{"compound": "beta-ZrSi", "space_group": "Cmcm", "method": "r2SCAN", "N(E) within ~0.4 eV of E_F [states/eV per atom]": 0.320}
{"compound": "Hf4ZnGa", "space_group": "P4/mcc", "system": "Si substituting for Ga, 1 in 4", "method": "r2SCAN", "N(E) within ~0.4 eV of E_F [states/eV per atom]": 0.969}
{"compound": "titanium cobalt germanide TiCoGe", "space_group": "P31m", "system": "germanium-site ruthenium (next to 3 Co and 6 Ti), substitution level 1/9", "method": "PBEsol", "remark": "doubtful: it relaxed to a cell whose proportions differ from the given one's by over 8%", "N(E) within ~0.4 eV of E_F [states/eV per atom]": 0.874, "total spin moment m_s of the cell [μB]": 0.000, "largest on-site spin moment [μB]": 0.000}
{"compound": "niobium nitride Nb4N5", "space_group": "I4/m", "method": "AM05", "N(E) within ~0.4 eV of E_F [states/eV per atom]": 0.247}
{"compound": "ScTaCr4 intermetallic", "space_group": "F-43m", "system": "tantalum-site molybdenum, 12.5% Mo doping", "method": "r2SCAN", "N(E) within ~0.4 eV of E_F [states/eV per atom]": 0.574}
{"compound": "IrNi3Si2", "space_group": "Pmc21", "system": "neutral Ir vacancy, 24-atom cell", "method": "HSE06", "N(E) within ~0.4 eV of E_F [states/eV per atom]": 0.177}
{"compound": "tantalum tungsten nitride TaWN", "space_group": "P31m", "system": "nitrogen-site sulfur (site 2 of 2), substitution level 1/9", "method": "HSEsol", "N(E) within ~0.4 eV of E_F [states/eV per atom]": 0.373}
{"compound": "1T-zirconium(IV) telluride", "space_group": "P-3m1", "system": "zirconium-site lead, 5.56% Pb doping", "method": "MS-B86bl", "N(E) within ~0.4 eV of E_F [states/eV per atom]": 0.305}
{"compound": "MgPd14In", "space_group": "P4/mmm", "method": "LDA (VWN)", "N(E) within ~0.4 eV of E_F [states/eV per atom]": 1.218}
{"compound": "barium iridium germanide Ba3Ir4Ge16", "space_group": "Fmmm", "method": "MGGAC", "N(E) within ~0.4 eV of E_F [states/eV per atom]": 0.413}
{"compound": "TiNbMo2 intermetallic", "space_group": "P4/mmm", "system": "molybdenum-site iron, substitution level 1/16", "method": "HSE06", "N(E) within ~0.4 eV of E_F [states/eV per atom]": 0.915}
{"compound": "theta-tantalum(III) nitride", "system": "nitrogen-site hydrogen, 5.56% H doping", "method": "r2SCAN+SOC", "N(E) within ~0.4 eV of E_F [states/eV per atom]": 0.197}
{"compound": "barium lanthanum iron oxide Ba2LaFe3O9", "space_group": "P-3m1", "method": "PBEsol", "N(E) within ~0.4 eV of E_F [states/eV per atom]": 0.329, "spin polarisation near the Fermi level [%]": -45.60, "largest on-site spin moment [μB]": 2.739}
{"compound": "scandium hafnium nitride Sc5Hf3N8", "space_group": "R-3m", "system": "nitrogen-site oxygen (next to 3 Hf and 3 Sc), substitution level 1/16", "method": "HSE06", "N(E) within ~0.4 eV of E_F [states/eV per atom]": 0.189}
{"compound": "FeCoPtNi intermetallic", "space_group": "I-4m2", "system": "neutral nickel antisite on the cobalt site, 32 atoms per supercell", "method": "PBEsol", "N(E) within ~0.4 eV of E_F [states/eV per atom]": 0.969, "spin polarisation near the Fermi level [%]": -42.58, "total spin moment m_s of the cell [μB]": 43.04, "largest on-site spin moment [μB]": 2.857}
{"compound": "A15 Ta3Sn", "system": "tin-site beryllium, 12.5% Be doping", "method": "PBEsol", "remark": "doubtful: the average over energy may be far from the value at the Fermi level itself, and can even change the other way", "N(E) within ~0.4 eV of E_F [states/eV per atom]": 1.026}